Calculated properties

rev-vdW-DF2//r2SCAN+rVV10 gives the etch step (*N)2GeF2 + H2O(g) → (*N)GeF2(OH) + *NH (H2O breaking the Ge-N back bond; once the site has reacted with 1 HF; Ge in place of the reacting Si atom; the site also has a dative bond to *NH2) on (0001) surface of β-Si$_{3}$N$_{4}$ terminated by NH$_{2}$ (6.0 nm⁻²) and NH (6.0 nm⁻²) (periodic slab with a lateral area of 1.50 nm²) (remark: not checked against measurements) an adsorption energy before reaction (negative if bound) of -0.60 eV and a reaction energy (from the separated reactants to the product) of -0.30 eV.
RPBE//r2SCAN+rVV10 gives the etch step H2O2(g) → H2O (near the surface, with no covalent bond to it) + O (on its neighbour Si and the site's own Ge), with the surface's Si-Ge (the named bond) parted (the first reaction of H2O2 near the Ge-Si dimer bond of (*Ge)2(*SiH)GeH) on 2×1-reconstructed Si$_{0.5}$Ge$_{0.5}$(100) surface, one H per dimer atom (lateral cell area of 1.22 nm²) (remark: not checked against measurements; one random arrangement of the alloy) an adsorption energy before reaction (negative if bound) of 0.09 eV and a reaction energy (from the separated reactants to the product) of -3.95 eV.